Calculated properties

Task: estimate the rev-vdW-DF2 result for a nanosheet of Hf4ZrSe10 [No. 12] (1 layer) (remark: doubtful).
Answer: average electron effective mass 0.35 m0

Q: What does rVV10 give for a nanosheet of orthorhombic GeS (1 layer)?
A: The heat of formation is -0.30 eV per atom.

Q: What does LDA give for a sheet of HfSnS2Se2 [Cm] (1 layer)?
A: The work function φ is 6.03 eV.

Task: estimate the GGA-PBE result for the (001) facet of TaNb2CN2 [No. 71] (18.9 Å film).
Answer: work function φ 3.43 eV

Task: estimate the PW91 result for the (001) facet of AgReO4 scheelite (11.6 Å film) (remark: doubtful: it includes the strain energy of another functional's geometry).
Answer: specific surface energy 0.21 J m-2

Q: What does r²SCAN give for a Sn-on-Sb substitution in SrCuSb [No. 194] (1 in 8)?
A: The lattice parameter along the a axis is 4.500 angstrom, the length of lattice vector c is 8.997 angstrom, the average of the 3 shortest interatomic distances from the doping site is 2.582 angstrom and the relative variation of the volume per atom is 0.515 %.

Q: What does optB88-vdW give for Nb2WVO8 [No. 35] (remark: not the ground state)?
A: The DOS near EF (about ±0.4 eV) is 0.376 states/eV per atom, the spin polarization near the Fermi level is 12.16 % and the maximum local spin moment is 1.531 μ_B.

Q: What does r²SCAN give for Sc6AlInN8 [No. 25]?
A: The hole eff. mass (directional harmonic avg.) is 0.461 m0 and the ΔE_mix vs. Pmmm Sc3InN4 and Pmmm Sc3AlN4 is -1.596 meV per atom.

Task: estimate the GGA-PBEsol result for Ge3N4 [No. 220].
Answer: lattice parameter along the a axis 6.837 angstrom

Task: estimate the HSEsol result for Zn2SSe [P63mc].
Answer: theoretical band gap 2.38 eV

Q: What does r²SCAN give for a neutral Si vacancy (site 1 of 7) in Sn2GeSi7 [Cm] (30-atom cell) (remark: doubtful: a label or description may not fit the structure that was computed)?
A: The average nearest-neighbor outward relaxation at the defect site is -0.481 angstrom.

Task: estimate the rev-vdW-DF2 result for ICl3F12 [No. 8] (remark: doubtful).
Answer: average electron effective mass 4.29 m0

Q: What does r²SCAN give for the (111) surface of Ca2OsH6 [Fm-3m] (12.4 Å film)?
A: The EA is 0.79 eV.

Task: estimate the PBE+D3(BJ) result for a neutral Ge interstitial in Si4GeC3 [P-43m] (32-atom cell, from the pure elements) (remark: doubtful: it includes the strain energy of another functional's geometry).
Answer: E_form 2.82 eV

Q: What does GGA-PBE give for Al5PAs3Sb [No. 44] (remark: doubtful)?
A: The hole eff. mass (directional harmonic avg.) is 0.253 m0.

Task: estimate the r2SCAN+D3(BJ) result for a sheet of Sb4SSe3Te2 [Cm] (1 layer) (remark: doubtful).
Answer: EA 4.79 eV